Computed values

compound; case; method; remark; ¹⁷O QCC (C_Q) [MHz]
amorphous phase of In-Ga-Zn-O with 3:1:2 cation stoichiometry; "O atom (bonded to 2 In, 1 Ga and 1 Zn; 3.33 Å from the defect) at interstitial H (charge +1; as a hydroxyl; nearest metals In at 2.5 Å, Zn at 2.5 Å, Zn at 2.5 Å, Ga at 2.7 Å and Ga at 3.0 Å)"; LAK on r²SCAN geometries; "such values missed their lab check; a learned potential made the glass"; 2.17